Calculated properties

Task: estimate the ωB97M-V//ωB97X-D3(BJ) result for the gas-phase reaction MoCl5 + HOSiH2OSiH2OH → Mo(OSiH2OSiH2OH)Cl4 + HCl (second reactant: a molecular model of a pair of neighbouring silanols; surface modeled: silica).
Answer: κ$_{Eck}$ at 100 °C for the highest-lying TS 1, κ$_{Eck}$ at 200 °C for the highest-lying TS 1, κ$_{Eck}$ at 300 °C for the highest-lying TS 1 and κ$_{Eck}$ at 400 °C for the highest-lying TS 1

Q: What does CCSD(T)//ωB97X-D3(BJ) give for the gas-phase ion-pair formation e⁻ + MnO2Cl → MnOCl⁺ (rearranged) + O⁻ + e⁻ (remark: not checked against measurements; some of this molecule's thresholds have a large triples correction; a ground state's spin is unsure; spin-contaminated)?
A: The thermodynamic threshold energy at 0 K is 12.73 eV.

Q: What does optB88-vdW//r2SCAN+rVV10 give for bis(ethylcyclopentadienyl)ruthenium adsorbed on a full inhibitor layer of bis(dimethylamino)dimethylsilane (bound by SiMe2(NMe2)2 + H* → SiC4H12N* + C2H7N; 2.1 per nm²) on amorphous SiO2 with 4.1 OH per nm² (1.45 nm² cell) (remark: not checked against measurements; one patch of a glass that a learned potential made; the slab has a lower form)?
A: The molecular adsorption energy (negative if bound) is -1.10 eV.

Task: estimate the r2SCAN+rVV10//rev-vdW-DF2 result for the reaction H2O* + F* → HF* + OH* on Ir(211) (remark: not checked against measurements).
Answer: reaction energy with each species adsorbed separately 0.20 eV

Task: estimate the HSE06 result for a vacancy of O in MgO (Fm-3m) (charge +1, spin 1/2, about Oh symmetry, nucleus: O with 6 Mg at 2.10 to 2.11 Å, 3.57 Å from the atom with the most spin, mean of 24 alike).
Answer: isotropic part of the ¹⁷O hyperfine tensor -0.77 MHz, electron–nuclear dipolar coupling constant T for ¹⁷O (A∥ = A$_{iso}$ + 2T) -0.10 MHz, eQV_zz/h at the ¹⁷O nucleus -0.04 MHz and spin density integrated over the atom's Voronoi cell 0.000 electrons

Task: estimate the r2SCAN with HSE06 band edges result for a molybdenum interstitial defect in YAG (YAG) (Ia$\bar{3}$d) (remark: a lower state may be missing; an unsure finite-size correction; such peaks were too low in GaN).
Answer: PL peak position for radiative electron capture by the +4 charge state 2.44 eV

Task: estimate the PBEsol on HSE06 geometries result for a vacancy on the silicon sublattice in beta-silicon nitride (charge 0, spin 1, about Cs symmetry, nucleus: N with 3 Si at 1.77 Å, 3.14 Å from the atom with the most spin).
Answer: isotropic hyperfine parameter A$_{iso}$ of ¹⁴N 1.08 MHz, b(¹⁴N) in A∥ = a + 2b 1.19 MHz, e²Qq/h (¹⁴N) -2.26 MHz and spin density integrated over the atom's Voronoi cell 0.046 electrons

Q: What does HISS give for an O vacancy near the SiO$_2$/Si$_{0.75}$Ge$_{0.25}$(001) interface, Si$_{0.75}$Ge$_{0.25}$ coherently strained to Si (distance to interface 2 = 2.1 Å, in a-SiO$_2$, Si coordination number 2) (remark: one site in one model; the same calculation in HSE06 missed its lab check)?
A: The disproportionation energy U_eff for 2 D^q → D^(q+1) + D^(q−1), q = +1 is -1.52 eV.